Crystal; Space group; Case; Theory; Elastic constant C11 [GPa]; Elastic constant C12 [GPa]; Elastic constant C13 [GPa]; Elastic constant C33 [GPa]; Elastic constant C44 [GPa]
SnSi3; P-4m2; on the lattice of GeSi3; GFN1-xTB (tight binding); 154.5; 80.50; 99.77; 141.5; -18.45